{"compound": "a-InSbSe (atomic ratio In:Sb:Se = 15:5:80)", "method": "r2SCAN+rVV10", "remark": "a learned potential made the glass; this method failed its lab check; its conductivities tend to be low", "thermal conductivity at 100 K from Allen-Feldman theory [W/m·K]": 0.141, "thermal conductivity at 150 K from Allen-Feldman theory [W/m·K]": 0.149, "thermal conductivity at 200 K from Allen-Feldman theory [W/m·K]": 0.152, "thermal conductivity at 250 K from Allen-Feldman theory [W/m·K]": 0.153, "thermal conductivity at 400 K from Allen-Feldman theory [W/m·K]": 0.155, "thermal conductivity at 500 K from Allen-Feldman theory [W/m·K]": 0.155}
{"compound": "a-Si–Y–O–N (22.9 at.% Si, 14.6 at.% Y, 51.8 at.% O and 10.6 at.% N)", "method": "r2SCAN+rVV10", "remark": "a learned potential made the glass; this method failed its lab check; its conductivities tend to be low", "thermal conductivity at 100 K from Allen-Feldman theory [W/m·K]": 0.394, "thermal conductivity at 150 K from Allen-Feldman theory [W/m·K]": 0.541, "thermal conductivity at 200 K from Allen-Feldman theory [W/m·K]": 0.643, "thermal conductivity at 250 K from Allen-Feldman theory [W/m·K]": 0.716, "thermal conductivity at 400 K from Allen-Feldman theory [W/m·K]": 0.844, "thermal conductivity at 500 K from Allen-Feldman theory [W/m·K]": 0.889}
{"compound": "a-Hf₂₈.₅Al₅.₈O₆₅.₇", "method": "r2SCAN+rVV10", "remark": "a learned potential made the glass; this method failed its lab check; its conductivities tend to be low", "thermal conductivity at 100 K from Allen-Feldman theory [W/m·K]": 0.405, "thermal conductivity at 150 K from Allen-Feldman theory [W/m·K]": 0.571, "thermal conductivity at 200 K from Allen-Feldman theory [W/m·K]": 0.702, "thermal conductivity at 250 K from Allen-Feldman theory [W/m·K]": 0.799, "thermal conductivity at 400 K from Allen-Feldman theory [W/m·K]": 0.960, "thermal conductivity at 500 K from Allen-Feldman theory [W/m·K]": 1.01}
{"compound": "a-GeSbSe (atomic ratio Ge:Sb:Se = 7:35:58)", "method": "r2SCAN+rVV10", "remark": "a learned potential made the glass; this method failed its lab check; its conductivities tend to be low", "thermal conductivity at 600 K from Allen-Feldman theory [W/m·K]": 0.165}
{"compound": "a-BCN:H (60 at.% B, 17 at.% C, 15 at.% N and 8 at.% H, mass density 2.468 g cm⁻³)", "method": "r2SCAN+rVV10", "remark": "a learned potential made the glass; this method failed its lab check; its conductivities tend to be low", "thermal conductivity at 600 K from Allen-Feldman theory [W/m·K]": 2.41}
{"compound": "a-GeAsTe (atomic ratio Ge:As:Te = 29:12:59)", "method": "r2SCAN+rVV10", "remark": "a learned potential made the glass; this method failed its lab check; its conductivities tend to be low", "thermal conductivity at 600 K from Allen-Feldman theory [W/m·K]": 0.135}
{"compound": "a-Hf₂₀.₃Al₈.₇Sr₈.₇O₆₂.₃", "method": "r2SCAN+rVV10", "remark": "a learned potential made the glass; this method failed its lab check; its conductivities tend to be low", "thermal conductivity at 100 K from Allen-Feldman theory [W/m·K]": 0.354, "thermal conductivity at 150 K from Allen-Feldman theory [W/m·K]": 0.481, "thermal conductivity at 200 K from Allen-Feldman theory [W/m·K]": 0.578, "thermal conductivity at 250 K from Allen-Feldman theory [W/m·K]": 0.649, "thermal conductivity at 400 K from Allen-Feldman theory [W/m·K]": 0.765, "thermal conductivity at 500 K from Allen-Feldman theory [W/m·K]": 0.802}
{"compound": "a-Y₂₃.₉Hf₁₃.₄O₆₂.₇", "method": "r2SCAN+rVV10", "remark": "a learned potential made the glass; this method failed its lab check; its conductivities tend to be low", "thermal conductivity at 100 K from Allen-Feldman theory [W/m·K]": 0.458, "thermal conductivity at 150 K from Allen-Feldman theory [W/m·K]": 0.626, "thermal conductivity at 200 K from Allen-Feldman theory [W/m·K]": 0.741, "thermal conductivity at 250 K from Allen-Feldman theory [W/m·K]": 0.819, "thermal conductivity at 400 K from Allen-Feldman theory [W/m·K]": 0.936, "thermal conductivity at 500 K from Allen-Feldman theory [W/m·K]": 0.970}
{"compound": "a-Sn₂₇.₅Zn₈.₇O₆₃.₈", "method": "r2SCAN+rVV10", "remark": "a learned potential made the glass; this method failed its lab check; its conductivities tend to be low", "thermal conductivity at 600 K from Allen-Feldman theory [W/m·K]": 0.929}
{"compound": "a-SiSe (atomic ratio Si:Se = 41:59)", "method": "r2SCAN+rVV10", "remark": "a learned potential made the glass; this method failed its lab check; its conductivities tend to be low", "thermal conductivity at 600 K from Allen-Feldman theory [W/m·K]": 0.191}
{"compound": "a-Zn₂₀.₆In₁₆.₈Sn₅.₆O₅₇", "method": "r2SCAN+rVV10", "remark": "a learned potential made the glass; this method failed its lab check; its conductivities tend to be low", "thermal conductivity at 600 K from Allen-Feldman theory [W/m·K]": 0.902}
{"compound": "a-GeSbTe (atomic ratio Ge:Sb:Te = 31:33:36)", "method": "r2SCAN+rVV10", "remark": "a learned potential made the glass; this method failed its lab check; its conductivities tend to be low", "thermal conductivity at 600 K from Allen-Feldman theory [W/m·K]": 0.164}
{"compound": "amorphous GeS", "method": "r2SCAN+rVV10", "remark": "a learned potential made the glass; this method failed its lab check; its conductivities tend to be low", "thermal conductivity at 100 K from Allen-Feldman theory [W/m·K]": 0.210, "thermal conductivity at 150 K from Allen-Feldman theory [W/m·K]": 0.234, "thermal conductivity at 200 K from Allen-Feldman theory [W/m·K]": 0.246, "thermal conductivity at 250 K from Allen-Feldman theory [W/m·K]": 0.253, "thermal conductivity at 400 K from Allen-Feldman theory [W/m·K]": 0.260, "thermal conductivity at 500 K from Allen-Feldman theory [W/m·K]": 0.262}
{"compound": "a-AgSbS (atomic ratio Ag:Sb:S = 21:7:72)", "method": "r2SCAN+rVV10", "remark": "a learned potential made the glass; this method failed its lab check; its conductivities tend to be low", "thermal conductivity at 600 K from Allen-Feldman theory [W/m·K]": 0.206}
{"compound": "a-Sn₂₁.₄Al₁₄.₃O₆₄.₃", "method": "r2SCAN+rVV10", "remark": "a learned potential made the glass; this method failed its lab check; its conductivities tend to be low", "thermal conductivity at 100 K from Allen-Feldman theory [W/m·K]": 0.416, "thermal conductivity at 150 K from Allen-Feldman theory [W/m·K]": 0.593, "thermal conductivity at 200 K from Allen-Feldman theory [W/m·K]": 0.726, "thermal conductivity at 250 K from Allen-Feldman theory [W/m·K]": 0.823, "thermal conductivity at 400 K from Allen-Feldman theory [W/m·K]": 0.983, "thermal conductivity at 500 K from Allen-Feldman theory [W/m·K]": 1.03}
{"compound": "amorphous Si72Y21Al7 oxynitride with 72% N", "method": "r2SCAN+rVV10", "remark": "a learned potential made the glass; this method failed its lab check; its conductivities tend to be low", "thermal conductivity at 600 K from Allen-Feldman theory [W/m·K]": 1.23}
{"compound": "a-Ga₁₇.₇Ge₉.₅W₆.₈O₆₆", "method": "r2SCAN+rVV10", "remark": "a learned potential made the glass; the cells have voids; this method failed its lab check; its conductivities tend to be low", "thermal conductivity at 600 K from Allen-Feldman theory [W/m·K]": 0.643}
{"compound": "a-GeAsTeSe (atomic ratio Ge:As:Te:Se = 13:42:25:20)", "method": "r2SCAN+rVV10", "remark": "a learned potential made the glass; this method failed its lab check; its conductivities tend to be low", "thermal conductivity at 600 K from Allen-Feldman theory [W/m·K]": 0.145}
{"compound": "a-La₂₂.₄Hf₁₂.₅Ta₁.₈O₆₃.₂", "method": "r2SCAN+rVV10", "remark": "a learned potential made the glass; this method failed its lab check; its conductivities tend to be low", "thermal conductivity at 100 K from Allen-Feldman theory [W/m·K]": 0.425, "thermal conductivity at 150 K from Allen-Feldman theory [W/m·K]": 0.563, "thermal conductivity at 200 K from Allen-Feldman theory [W/m·K]": 0.658, "thermal conductivity at 250 K from Allen-Feldman theory [W/m·K]": 0.722, "thermal conductivity at 400 K from Allen-Feldman theory [W/m·K]": 0.817, "thermal conductivity at 500 K from Allen-Feldman theory [W/m·K]": 0.845}
{"compound": "a-Hf–Al–O–N (24.2 at.% Hf, 16.8 at.% Al, 30.1 at.% O and 28.9 at.% N)", "method": "r2SCAN+rVV10", "remark": "a learned potential made the glass; this method failed its lab check; its conductivities tend to be low", "thermal conductivity at 100 K from Allen-Feldman theory [W/m·K]": 0.345, "thermal conductivity at 150 K from Allen-Feldman theory [W/m·K]": 0.492, "thermal conductivity at 200 K from Allen-Feldman theory [W/m·K]": 0.613, "thermal conductivity at 250 K from Allen-Feldman theory [W/m·K]": 0.708, "thermal conductivity at 400 K from Allen-Feldman theory [W/m·K]": 0.871, "thermal conductivity at 500 K from Allen-Feldman theory [W/m·K]": 0.925}
{"compound": "a-GeTeS (atomic ratio Ge:Te:S = 8:60:32)", "method": "r2SCAN+rVV10", "remark": "a learned potential made the glass; this method failed its lab check; its conductivities tend to be low", "thermal conductivity at 600 K from Allen-Feldman theory [W/m·K]": 0.138}
{"compound": "a-Sn₁₆.₄Ga₇.₇In₇.₇W₃.₁O₆₅.₂", "method": "r2SCAN+rVV10", "remark": "a learned potential made the glass; this method failed its lab check; its conductivities tend to be low", "thermal conductivity at 600 K from Allen-Feldman theory [W/m·K]": 0.900}
{"compound": "a-Zr₂₈.₃Hf₅O₆₆.₇", "method": "r2SCAN+rVV10", "remark": "a learned potential made the glass; this method failed its lab check; its conductivities tend to be low", "thermal conductivity at 600 K from Allen-Feldman theory [W/m·K]": 1.16}
{"compound": "a-Si–Al–Zr–O–N (21.9 at.% Si, 13.7 at.% Al, 3.5 at.% Zr, 40.2 at.% O and 20.7 at.% N)", "method": "r2SCAN+rVV10", "remark": "a learned potential made the glass; this method failed its lab check; its conductivities tend to be low", "thermal conductivity at 100 K from Allen-Feldman theory [W/m·K]": 0.447, "thermal conductivity at 150 K from Allen-Feldman theory [W/m·K]": 0.681, "thermal conductivity at 200 K from Allen-Feldman theory [W/m·K]": 0.856, "thermal conductivity at 250 K from Allen-Feldman theory [W/m·K]": 0.985, "thermal conductivity at 400 K from Allen-Feldman theory [W/m·K]": 1.21, "thermal conductivity at 500 K from Allen-Feldman theory [W/m·K]": 1.29}
{"compound": "a-Hf–La–Zr–O–N (20.6 at.% Hf, 14.9 at.% La, 4.8 at.% Zr, 32.2 at.% O and 27.4 at.% N)", "method": "r2SCAN+rVV10", "remark": "a learned potential made the glass; this method failed its lab check; its conductivities tend to be low", "thermal conductivity at 100 K from Allen-Feldman theory [W/m·K]": 0.404, "thermal conductivity at 150 K from Allen-Feldman theory [W/m·K]": 0.532, "thermal conductivity at 200 K from Allen-Feldman theory [W/m·K]": 0.626, "thermal conductivity at 250 K from Allen-Feldman theory [W/m·K]": 0.693, "thermal conductivity at 400 K from Allen-Feldman theory [W/m·K]": 0.797, "thermal conductivity at 500 K from Allen-Feldman theory [W/m·K]": 0.829}
{"compound": "a-Ta₁₁.₄Zr₁₀Y₆.₇Sc₅.₄O₆₆.₆", "method": "r2SCAN+rVV10", "remark": "a learned potential made the glass; this method failed its lab check; its conductivities tend to be low", "thermal conductivity at 600 K from Allen-Feldman theory [W/m·K]": 1.01}
{"compound": "a-Al₃₂.₆Hf₆.₂O₆₁.₂", "method": "r2SCAN+rVV10", "remark": "a learned potential made the glass; this method failed its lab check; its conductivities tend to be low", "thermal conductivity at 600 K from Allen-Feldman theory [W/m·K]": 1.49}
{"compound": "amorphous Zn52In29Si19 oxide", "method": "r2SCAN+rVV10", "remark": "a learned potential made the glass; this method failed its lab check; its conductivities tend to be low", "thermal conductivity at 600 K from Allen-Feldman theory [W/m·K]": 0.759}
{"compound": "a-Si–Al–Ba–Sr–O–N (18.6 at.% Si, 10.2 at.% Al, 10.2 at.% Ba, 5.3 at.% Sr, 31.2 at.% O and 24.5 at.% N)", "method": "r2SCAN+rVV10", "remark": "a learned potential made the glass; this method failed its lab check; its conductivities tend to be low", "thermal conductivity at 100 K from Allen-Feldman theory [W/m·K]": 0.321, "thermal conductivity at 150 K from Allen-Feldman theory [W/m·K]": 0.442, "thermal conductivity at 200 K from Allen-Feldman theory [W/m·K]": 0.529, "thermal conductivity at 250 K from Allen-Feldman theory [W/m·K]": 0.592, "thermal conductivity at 400 K from Allen-Feldman theory [W/m·K]": 0.701, "thermal conductivity at 500 K from Allen-Feldman theory [W/m·K]": 0.738}
{"compound": "a-Si–Ca–O–N (28.9 at.% Si, 14.9 at.% Ca, 23 at.% O and 33.1 at.% N)", "method": "r2SCAN+rVV10", "remark": "a learned potential made the glass; this method failed its lab check; its conductivities tend to be low", "thermal conductivity at 100 K from Allen-Feldman theory [W/m·K]": 0.446, "thermal conductivity at 150 K from Allen-Feldman theory [W/m·K]": 0.645, "thermal conductivity at 200 K from Allen-Feldman theory [W/m·K]": 0.786, "thermal conductivity at 250 K from Allen-Feldman theory [W/m·K]": 0.886, "thermal conductivity at 400 K from Allen-Feldman theory [W/m·K]": 1.06, "thermal conductivity at 500 K from Allen-Feldman theory [W/m·K]": 1.12}
{"compound": "a-SiN₀.₆₆₇ (mass density 2.742 g cm⁻³)", "method": "r2SCAN+rVV10", "remark": "a learned potential made the glass; this method failed its lab check; its conductivities tend to be low", "thermal conductivity at 600 K from Allen-Feldman theory [W/m·K]": 1.24}
{"compound": "a-Al₂₂.₆Si₉.₃Ti₅.₂O₆₂.₉", "method": "r2SCAN+rVV10", "remark": "a learned potential made the glass; this method failed its lab check; its conductivities tend to be low", "thermal conductivity at 600 K from Allen-Feldman theory [W/m·K]": 1.46}